Calculated properties

PH3 adsorbed on hydroxylated α-Al2O3(0001), with 15.3 bridging OH per nm², coverage 0.73 per nm², intact by r2SCAN+rVV10 => minimum non-bonding separation of adsorbate P from surface O 2.90 Å, largest P-H bond length change upon adsorption -0.005 Å